Computed values

Within r2SCAN+rVV10, the etch step (*C)3Si• + IF5(g) → (*C)3SiF + IF4(g) (the dangling bond taking F from IF5) on 4H-SiC(0001) with a monolayer of H (one on each outermost Si atom) (0.98 nm² cell) (remark: on the hexagonally stacked one of this polytype's two terraces) is found to have a d(Si–F) of the new bond in the product of 1.61 Å.
The etch step (*N)2(*NH)Si(OH) + HF(g) + H2O(g) → (*N)2(*NH)SiF + H2O(g) + H2O(g) (HF replacing OH, with H2O as the proton's relay) on (0001) face of beta-Si3N4 carrying 6.0 OH and 6.0 NH groups per square nanometer (1.50 nm² cell) was studied in r2SCAN+rVV10 (remark: the surface is metastable, as it has a lower form), where its d(Si–F) of the new bond in the product equals 1.60 Å.
Within r2SCAN+rVV10, the etch step (*Ge)2(*GeH)Si(OH) + HF(g) + H2O(g) → (*Ge)(*GeH)SiF(OH) + *GeH + H2O(g) (HF breaking the Si-Ge back bond, with H2O as the proton's relay) on Si0.5Ge0.5(100) surface with OH on the Si atom and H on the Ge atom of every dimer, on alternating sides of the dimer row (at the Si that starts bonded to O at 1.66, Ge at 2.39, Ge at 2.39 and Ge at 2.46 Å, whose 2.39 Å bond breaks, 1.22 nm² cell) (remark: one random arrangement of the alloy) is found to have a d(Si–F) of the new bond in the product of 1.60 Å and a d(Ge–H) of the new bond in the product of 1.53 Å.